Calculated properties

Formula & Functional & Remark & Activation energy for diffusion along [001] (including any defect formation energy) [eV] & Activation energy difference relative to bulk diffusion, along the easiest direction [eV] & ΔQ + E_seg for the direction of lowest activation energy, with ΔQ = Qgb − Q_bulk [eV] \\
\hline
Mn diffusion along the Σ17 (410)[001] symmetric tilt grain boundary in fcc Cu & RPBE & the same calculation in r2SCAN missed its lab check; may depend on the cell's width & 1.00 & -0.65 & -1.03 \\